Pd2Te3 (R-3m) / r2SCAN meta-GGA / bulk modulus: 56 GPa
CdZn4Te4S (Imm2) / r2SCAN meta-GGA / density: 5.47 g/cm³ / energy above competing phases: 29 meV/atom / cohesive energy: 2.52 eV/atom
Na6Ag7 (R-3m) / r2SCAN meta-GGA / net moment: 0.00 μB/atom
lithium tantalate (LiTaO3) (Pnma), (011) surface / r2SCAN meta-GGA / adsorption energy of H on an anion: 0.79 eV